Simulation summary

r²SCAN+D3(BJ) gives Ca4 Cl4 O3 S1 [C2] (remark: doubtful: the cell and its end members may not have kept one structure) a mixing enthalpy with respect to C2/m CaOCl and C2/m CaSCl of 10.77 meV per atom.
HSE06+D3 gives Ca4 Cl4 O1 S3 [C2] (remark: doubtful: the cell and its end members may not have kept one structure) a mixing enthalpy with respect to C2/m CaOCl and C2/m CaSCl of -4.593 meV per atom.